| Formula | Symmetry | Case | Functional | Result |
|---|---|---|---|---|
| VNi14Ga | P4/mmm | neutral Ni vacancy (site 5 of 5), 32-atom cell | N12 | DOS near EF (about ±0.4 eV) 1.489 states/eV per atom; spin polarization near the Fermi level -26.42 %; M_tot per cell 7.15 Bohr magnetons; largest local spin magnetic moment μ_spin 0.543 Bohr magnetons |
| Pb2CdTe3 | P-3m1 | neutral V_Te (next to 3 Cd and 3 Pb), supercell of 24 atoms | TASK | M_tot per cell 0.014 Bohr magnetons; largest local spin magnetic moment μ_spin 0.001 Bohr magnetons |
| Zr3MnAl3Si2 | P-62m | (10-10) facet, film thickness 17.0 Å | r2SCAN+rVV10 | DOS near EF (about ±0.2 eV) 0.424 states/eV per atom |
| IrRhZnGa | F-43m | (110) facet, film thickness 8.5 Å | v2-sregTM | electron work function 4.87 eV |